{"formula": "β-Si3N4", "case": "interstitial Ta atom, charge +2, spin 3/2, about S6 symmetry", "xc": "r2SCAN on HSE06 geometries", "net spin on all the N atoms [electrons]": 0.54, "net spin on all the Si atoms [electrons]": 0.24, "net spin on all the Ta atoms [electrons]": 2.23}